Simulation summary

We ran binary-encounter-Bethe (BEB) theory on G0W0 levels//ωB97X-D3(BJ) on gaseous CoH(CO) (name: carbonylhydridocobalt) (remark: not checked against measurements) and found that its total ionization cross section at an incident electron energy of 10 eV is 0.151 Å², its total ionization cross section at an incident electron energy of 12 eV is 0.725 Å², its total ionization cross section at an incident electron energy of 15 eV is 1.58 Å², its total ionization cross section at an incident electron energy of 20 eV is 2.94 Å², its total ionization cross section at an incident electron energy of 30 eV is 5.06 Å² and its total ionization cross section at an incident electron energy of 50 eV is 6.94 Å².

We ran r2SCAN on a Zn atom (bonded to 4 O; 3.01 Å from the defect) at an O vacancy holding one H (charge -1; as H on metal; the missing O was bonded to 5 Zn; nearest metals Zn at 2.0 Å, Zn at 2.0 Å, Zn at 2.2 Å, Zn at 2.4 Å and Zn at 2.5 Å) in a-Ga-Zn-O (cation ratio Ga:Zn = 1:5) (remark: not checked against measurements; a learned potential made the glass; it may ionize in a larger cell; metals trap two of the electrons, and in HSE06 such forms are almost never as stable as charge +1; without the cell's charged background, about 0.2 eV higher per unit of positive charge; with the core hole its sign may differ) and found that its initial-state chemical shift of the Zn 1s binding energy from its mean in the defect-free film is -0.37 eV and its initial-state ΔBE(Zn 1s) vs. the same atom without the defect is 0.09 eV.

When an N atom (bonded to 2 C and Ti) of intact adsorbed Ti(NMe2)4 on adsorbate-free W (110) facet (adsorbed at an areal density of 0.88/nm²) is calculated with r²SCAN ΔSCF on r²SCAN+rVV10 geometries (remark: not checked against measurements; at best metastable, as a reacted form is lower; the hole is probably overscreened in this small cell; a charge-transfer final state, so the main line may lie higher), the N 1s BE shift vs. N bonded to 2 C and Ti in Ti(NMe2)4(g) (adsorbate-free surface WF added) is 0.01 eV and the final-state (screening) part of the N 1s shift (relative to N bonded to 2 C and Ti in gaseous Ti(NMe2)4, after adding the adsorbate-free surface's work function) is -1.70 eV.

When an O atom (bonded to 2 In and 2 Ga; 2.94 Å from the defect) at an O vacancy holding one H (charge +1; as H on metal; the missing O was bonded to 2 In and 2 Ga; nearest metals Ga at 1.8 Å, In at 2.2 Å, Ga at 2.3 Å, In at 2.4 Å and Ga at 3.4 Å) in amorphous In-Ga oxide (In:Ga = 2:1) is calculated with r2SCAN (remark: such values missed their lab check; a learned potential made the glass; the structure isn't a minimum in HSE06; the sign means little, as η is near 1), the NQCC C_Q for ¹⁷O is 2.45 MHz and the electric-field-gradient (EFG) asymmetry η is 0.92.

When Ti incorporated on the Zn sublattice in indium gallium zinc oxide [R3m, #160] (ordered host, 1×10²⁰ defects per cm³ in charge state +2, excluding free-carrier scattering) is calculated with r²SCAN + T-matrix and Boltzmann transport (remark: this method missed its lab check on dopants that give free carriers; the defect's scattering is probably a little low; the real, disordered material conducts heat much less well), the average rate of phonon scattering by defects at 0.5 THz is 0.011 ns⁻¹ and the average rate of phonon scattering by defects at 1.5 THz is 2.3 ns⁻¹.

We ran r²SCAN on HSE06 geometries on Mg on Si's site next to interstitial F in 4H-SiC [P63mc] (4H polytype, charge +1, spin 1, on the quasi-cubic site of Si, about Cs symmetry, nucleus: C with 3 Si at 1.85 to 1.87 Å and 1 Mg at 2.12 Å, with the most spin, mean of 2 alike) (remark: in a test radical the isotropic part was over 25% off the all-electron value) and found that its isotropic ¹³C hyperfine coupling constant is 43.5 MHz and its ¹³C anisotropic hyperfine parameter b (A∥ = a + 2b) is 26.1 MHz.

We ran PBEsol on r²SCAN geometries on Rh diffusion by exchange with a vacancy in hafnium carbide [Fm3̄m, #225] (substitutional on the C site, paired with V_C) (remark: the same calculation in r2SCAN missed its lab check) and found that its Q at fixed vacancy concentration is 2.70 eV.

When an O atom (bonded to 3 Ga at 1.82 to 1.91 Å) in amorphous-phase Ga₂O₃ (defect-free quenched configuration #6) is calculated with HSE06 on r²SCAN geometries (remark: such values missed their lab check; a learned potential made the glass), the NQCC C_Q for ¹⁷O is 5.63 MHz.

We ran LDA on (Zn, Ti)-codoped w-AlN with Zn on 8.33% and Ti on 8.33% of cation sites ((0001) layer under equibiaxial strain of +3%, one Al₄₀Zn₄Ti₄N₄₈ special quasi-random cell, domain-wall-free polarity inversion through the h-BN-like layered structure) (remark: not checked against measurements) and found that its activation barrier for ferroelectric switching is 129.2 meV per formula unit, its reaction energy of polarization switching, E_final − E_initial, without dopant rearrangement is 1.6 meV per formula unit and its half the switched polarization along c is 114.2 μC/cm2.

When Na on Si's site in ZrSiO4 [I41/amd] is calculated with r2SCAN, the N_unpaired (q = -3) is 0.0.

We ran RPBE on r²SCAN geometries on one impact of a neutral 25 eV Ar atom on α-cristobalite SiO2(101) with 4.9 F per nm² (incident along the normal, aimed at a point 0.1 Å from the highest Si atom, on a line that passes 0.72 Å from F 1.3 Å above the top and 0.10 Å from Si 0.1 Å below the top, slab at 0 K, at the moment of the greatest force on the projectile) (remark: not checked against measurements; one trajectory, not a mean) and found that its potential energy relative to the slab at rest and the projectile at infinity is 8.24 eV.

We ran r²SCAN ΔSCF on r²SCAN+rVV10 geometries on a surface Al atom (bonded to H and 3 N; 0.1 Å above the adsorbate-free surface's top heavy atom) beside reacted SiH3(NiPr2) (split into C6H16NSi (on Al and N) and H (on Al)) on bare AlN(10-10) (coverage 1.08 per nm²) (remark: its lab check passed, but had no case like this; other products may be lower) and found that its Al 2p3/2 binding energy shift relative to the substrate peak is 0.56 eV, its initial-state contribution to the Al 2p3/2 core-level shift relative to the substrate peak is 0.42 eV and its final-state (screening) contribution to the Al 2p3/2 binding energy shift from the substrate line is 0.14 eV.

We ran r²SCAN+rVV10 on the reaction HI(g) → I(surface) + 1/2 H2(g) on Nb(110) slab, initially bare, with I surface coverage of 1.1 atoms per square nanometre (in-plane supercell area: 0.92 nm2) (remark: this method missed its lab check) and found that its average reaction energy from zero to this coverage is -3.21 eV.

When interstitial H near the interface of amorphous HfO2 on monolayer WS2 (5.6 Å into the amorphous HfO2 from interface 2, bonded to 1 O at charge +1, bonded to 3 Hf at charge -1) is calculated with HSE06+D3(BJ) (remark: one site in one model; the H stays a proton, with its electrons on the stack's own atoms; its depth differs with its charge; this method missed its lab check), the defect effective U parameter centered on charge state 0 is -3.83 eV.

We ran HSE06 at r²SCAN's lattice on the complex formed by an O interstitial and an O interstitial in hexagonal lanthana (charge -2, at a 6-fold site of O, C1 symmetry, local vibrational mode: the 3rd highest of 6) (remark: its lab check passed, but had no case like this; may lie within the host's longitudinal optical band) and found that its harmonic vibrational frequency (70-site supercell, single k-point) is 606 cm⁻¹.

We ran LAK on r²SCAN geometries on an O atom (bonded to 2 In and 1 Ga; 3.40 Å from the defect) at an O vacancy (charge +2; the missing O was bonded to 3 In; nearest metals In at 2.3 Å, In at 2.4 Å, In at 2.8 Å, In at 3.6 Å and In at 3.6 Å) in amorphous In-Ga-Zn-O (In:Ga:Zn = 4:1:1) (remark: such values missed their lab check; a learned potential made the glass; includes a lasting rearrangement of the glass) and found that its NQCC C_Q for ¹⁷O is 3.70 MHz.

We ran PBEsol on manganese at the coherent interface between Ir(111) and Ru(0001) (interfacial solute density of one atom per 0.77 nm², 1:1 surface cells in coincidence at 0°, ruthenium layer strained by 0.5% and 0.5%) (remark: the same calculation in r2SCAN missed its lab check; an idealized interface, with no sites tried inside the Ru; the conductor would break within itself first) and found that its ΔW_sep per solute atom (Rice-Wang), solute on the Ru fracture surface, negative for embrittlement is 1.18 eV.

We ran harmonic transition-state theory on rev-vdW-DF2 on the reaction Ti(CH3)2Cp2* → Ti(CH3)Cp2* + CH3* on Si-terminated C54-TiSi2(111) precovered with 5.5 I per nm² (periodic surface cell of 1.82 square nanometres) (remark: this method missed its lab check on clean surfaces' barriers; any barrier to entering the layer is left out; no saddle, and the path may rise further; may be too fast, as any rise to the separated fragments isn't counted) and found that its log10 of the probability of reaction per impinging gas molecule at 300 °C, provided the layer does not block it is -2.6.

When an O atom (neighbours Zn at 1.91 Å (which has 4 O), Zn at 1.93 Å (4 O), Zn at 2.02 Å (4 O), Zn at 2.03 Å (4 O)) in amorphous Ga-Zn oxide (Ga:Zn = 1:2) (defect-free, quenched sample 7) is calculated with LAK ΔSCF on r²SCAN geometries (remark: not checked against measurements; a learned potential made the glass), the XPS chemical shift ΔEb of the O 1s level relative to its mean in the defect-free film is -0.46 eV.

We ran r²SCAN+rVV10 on r²SCAN geometries on interstitial Ir in amorphous Zn₂SiO₄ (net charge 0, mean of per-cell minimum-energy sites) (remark: not checked against measurements; a learned potential made the glass; charge or spin leaves the guest in some cells) and found that its dissolution energy relative to bulk Ir is 3.18 eV and its solution energy relative to an isolated Ir atom is -4.40 eV.

When an In atom (bonded to 6 O; 3.80 Å from the defect) at an O vacancy (charge +2; the missing O was bonded to 3 In; nearest metals In at 2.1 Å, In at 2.5 Å, In at 2.8 Å, Zn at 3.0 Å and Zn at 3.3 Å) in a-In-Zn-O (cation ratio In:Zn = 2:1) is calculated with r2SCAN (remark: not checked against measurements; a learned potential made the glass; includes a lasting rearrangement of the glass; without the cell's charged background, about 0.2 eV higher per unit of positive charge; with the core hole its sign may differ), the initial-state chemical shift of the In 1s binding energy from its mean in the defect-free film is -0.26 eV and the initial-state ΔBE(In 1s) vs. the same atom without the defect is 0.11 eV.

We ran DD-PBE0 on HSE06 geometries on Se incorporated on the N sublattice in beta-silicon nitride [P6₃/m, #176] (charge -2, spin 1/2, on the N site with 3 Si at a mean 1.74 Å, about C1 symmetry, nucleus: Si with 4 N at 1.70 to 1.75 Å, 5.51 Å from the atom with the most spin) (remark: this charge is never the stable one) and found that its N↑ − N↓ in the atom's Voronoi cell is 0.004 electrons.

We ran harmonic transition-state theory on RPBE//rev-vdW-DF2 on the reaction Al(CH3)(Cp)* → Al(Cp)* + CH3* on Al/Co-terminated CoAl(110) (remark: an adsorbate's ring lies on the surface, and has nearly left its metal) and found that its log10(kf/s⁻¹) at 200 °C is -2.5, its log10(kf/s⁻¹) at 300 °C is 0.0 and its log10(kf/s⁻¹) at 400 °C is 1.7.

When a surface Zr atom (bonded to 6 O, and to Cl of the adsorbate; 1.5 Å below the adsorbate-free surface's top heavy atom) beside intact adsorbed AlMe2Cl on hydroxylated monoclinic ZrO2(-111), with 4.5 bridging OH per nm² (coverage 0.75 per nm²) is calculated with r²SCAN+rVV10 (remark: partly dissociated, with a bond stretched by over 18%; a bond of the surface opens), the distance from Zr to its nearest bonded O neighbour is 2.06 angstrom, the d_max(Zr–O) is 2.31 angstrom and the bond length between surface Zr and adsorbate Cl is 2.74 angstrom.